DFT results

| Crystal | Method | Result |
|---|---|---|
| CH2 adspecies on the Si-terminated (011) surface of IrSi (cell axes b < a < c) | rev-vdW-DF2 | shortest bond from adsorbate C to surface Si 1.84 Å; shortest bond from adsorbate C to surface Ir 2.19 Å; C-H bond length within the adsorbate 1.09 Å |
| CH3NCH adsorbed on the Co/Si-terminated CoSi2(110) surface | rev-vdW-DF2 | shortest bond from adsorbate C to surface Si 1.86 Å; shortest bond from adsorbate N to surface Si 1.86 Å; C-H bond length within the adsorbate 1.10 Å; longest C-N bond length within the adsorbate 1.47 Å |
| cyclopentadiene adsorbed on Ni/Si-terminated NiSi(111) | rev-vdW-DF2 | shortest bond from adsorbate C to surface Si 1.90 Å; shortest bond from adsorbate C to surface Ni 2.12 Å; longest C-C bond length within the adsorbate 1.55 Å |
| CHC adsorbed on the Si-terminated (10-11) surface of hexagonal MoSi2 | rev-vdW-DF2 | shortest bond from adsorbate C to surface Si 1.85 Å; shortest bond from adsorbate C to surface Mo 2.29 Å; C-C bond length within the adsorbate 1.41 Å; C-H bond length within the adsorbate 1.10 Å |
| cyclic C(CCH3)CCHCHCH adsorbed on Si-terminated NiSi2(111) | rev-vdW-DF2 | shortest bond from adsorbate C to surface Si 1.85 Å; shortest bond from adsorbate C to surface Ni 2.05 Å; longest C-C bond length within the adsorbate 1.51 Å |
| SiC adsorbed on the Co/Si-terminated CoSi(100) surface | rev-vdW-DF2 | shortest bond from adsorbate C to surface Si 1.80 Å; shortest bond from adsorbate C to surface Co 2.10 Å; shortest bond from adsorbate Si to surface Co 2.25 Å; shortest bond from adsorbate Si to surface Si 2.70 Å; C-Si bond length within the adsorbate 1.86 Å |
| CH3 on the Si/Ti-terminated C54 TiSi2(131) surface (a < b < c setting) | rev-vdW-DF2 | shortest bond from adsorbate C to surface Si 1.93 Å; longest C-H bond length within the adsorbate 1.13 Å |
| CHCHC adspecies on the Si-terminated (011) surface of PtSi (cell axes b < a < c) | rev-vdW-DF2 | shortest bond from adsorbate C to surface Si 1.87 Å; shortest bond from adsorbate C to surface Pt 2.14 Å; longest C-C bond length within the adsorbate 1.45 Å; longest C-H bond length within the adsorbate 1.10 Å |
| CCC adsorbate on Si-terminated RhSi(011) with the MnP structure (lattice axes b < a < c) | rev-vdW-DF2 | shortest bond from adsorbate C to surface Si 1.84 Å; shortest bond from adsorbate C to surface Rh 2.19 Å; longest C-C bond length within the adsorbate 1.34 Å |
| CH3C(CH2)CH3/t-WSi2(112) (Si-terminated) | rev-vdW-DF2 | shortest bond from adsorbate C to surface Si 1.94 Å; longest C-C bond length within the adsorbate 1.55 Å |
| C2H5 adsorbed on Si-terminated ZrSi2(021) (axes c < a < b) | rev-vdW-DF2 | shortest bond from adsorbate C to surface Si 1.94 Å; shortest bond from adsorbate C to surface Zr 2.84 Å; shortest bond from adsorbate H to surface Zr 2.26 Å; longest C-H bond length within the adsorbate 1.13 Å; C-C bond length within the adsorbate 1.53 Å |